{"compound": "amorphous Si40O70 (SiOₓ, x = 1.75)", "system": "reaction Si-O + HBr → Si-Br + H-O of one molecule with one Si-O bond, for the bond with the lowest-lying transition state identified", "method": "PBE0-D3(BJ) on r²SCAN+rVV10 geometries", "remark": "barely checked against measurements; the glass is a bond-switching model; probably about 0.2 eV too low, to judge by coupled cluster on molecules", "transition-state energy above the molecule's lowest state beside the bond [eV]": 0.46}